First-principles data

Compound; Space group; System; Theory; Remark; Surface energy γ [J m-2]
KGeO₆I; No. 149; (112̄0) surface plane, d_slab = 7.6 Å; DFT-LDA; doubtful: it includes the strain energy of another functional's geometry; 1.14